Calculated properties

LAK on r²SCAN geometries gives an O atom (bonded to 1 In, 2 Ga and 1 Zn; 2.79 Å from the defect) at an O vacancy holding one H (charge +1; as H on metal; the missing O was bonded to 1 In, 1 Ga and 2 Zn; nearest metals Ga at 1.9 Å, Zn at 2.1 Å, Zn at 2.5 Å, In at 2.6 Å and Ga at 3.5 Å) in amorphous InGaZnO4 (cooled at 3 K/ps) (remark: such values missed their lab check; a learned potential made the glass) a ¹⁷O quadrupole coupling C_Q (eQV_zz/h) of -3.49 MHz.